{"formula": "2H-AgNiO₂", "sg": "P6₃/mmc", "case": "(101̄0) surface, outermost layer AgO₂, subsurface 2 Ni", "xc": "r2SCAN", "outward relaxation of surface Ag atoms relative to the slab center [Å]": -0.03, "outward relaxation of surface O atoms relative to the slab center [Å]": -0.03}
{"formula": "AgZn₃InS₅", "sg": "P1", "case": "antisite Zn on the Ag sublattice (Zn_Ag), Wyckoff position 1a (0.5, 0.52, 0.6)", "xc": "HSE06", "(+/0) defect level above the top of the valence band [eV]": 2.37, "(+/0) defect level below the bottom of the conduction band [eV]": 0.03}
{"formula": "AgGaGeS4", "sg": "I-4", "case": "Mg on Ga's site", "xc": "HSE06", "remark": "further charges may be stable", "(+/0) defect level above the top of the valence band [eV]": 0.09, "(+/0) defect level below the bottom of the conduction band [eV]": 2.98, "(0/-) defect level above the top of the valence band [eV]": 0.36, "(0/-) defect level below the bottom of the conduction band [eV]": 2.71}
{"formula": "orthorhombic Ru₂Si₃", "case": "(100) surface, outermost layer Si, subsurface 2 Ru, from the bulk band edges", "xc": "r2SCAN", "CBM depth below vacuum [eV]": 4.34}
{"formula": "PtSi₃P₂", "sg": "P1", "case": "S replacing P (S_P), Wyckoff position 1a (0.64, 0.98, 0.76)", "xc": "r2SCAN with HSE06 band edges", "(+/0) defect level above the top of the valence band [eV]": 1.01, "(+/0) defect level below the bottom of the conduction band [eV]": 0.01}
{"formula": "BaRh₂Si₉", "sg": "C2/c", "case": "H interstitial (Hᵢ)", "xc": "DD-RSH-CAM", "(+/0) defect level above the top of the valence band [eV]": 0.17, "(+/0) defect level below the bottom of the conduction band [eV]": 0.00}
{"formula": "Sn₃O₄", "sg": "P4₂/mbc", "case": "Sn vacancy (V_Sn), 8h position, fractional coordinates 0.15, 0.17, 0, optimal growth conditions for forming this defect", "xc": "r2SCAN with HSE06 band edges", "remark": "further charges may be stable", "defect formation enthalpy with the Fermi energy at midgap [eV]": 2.24}
{"formula": "Tm₃B₅O₁₂", "sg": "Pmna", "case": "interstitial O (Oᵢ)", "xc": "r2SCAN with HSE06 band edges", "remark": "4f levels left out", "(-/2-) defect level above the top of the valence band [eV]": 4.00, "(-/2-) defect level below the bottom of the conduction band [eV]": 3.17}
{"formula": "ordered Cd₀.₅Zn₀.₅Te", "sg": "I4̄2d", "case": "N replacing Te (N_Te), at the chemical potential limit most favorable to the defect", "xc": "r2SCAN+rVV10 with HSE06 band edges", "defect formation enthalpy with the Fermi energy at midgap [eV]": 2.21}
{"formula": "sulvanite-type Cu3VTe4", "sg": "P-43m", "case": "interstitial V, in the growth that favours it most", "xc": "r2SCAN+rVV10 with HSE06 band edges", "remark": "further charges may be stable", "defect formation energy of the +3 charge state for EF at the valence band edge [eV]": 1.50, "defect formation energy of the +2 charge state for EF at the valence band edge [eV]": 0.66, "defect formation energy of the +1 charge state for EF at the valence band edge [eV]": 0.84, "defect formation energy of the 0 charge state for EF at the valence band edge [eV]": 1.44, "defect formation energy of the -1 charge state for EF at the valence band edge [eV]": 2.27}
{"formula": "Cs₂C₂O₄", "sg": "P2₁/c", "case": "N replacing O (N_O), Wyckoff position 4e (0.23, 0.05, 0.33), at the chemical potential limit most favorable to the defect", "xc": "r2SCAN with HSE06 band edges", "defect formation enthalpy with the Fermi energy at midgap [eV]": 2.78}
{"formula": "Ta₂PdSe₂S₄", "sg": "C2/m", "xc": "r2SCAN+rVV10", "shortest interlayer contact [Å]": 3.50}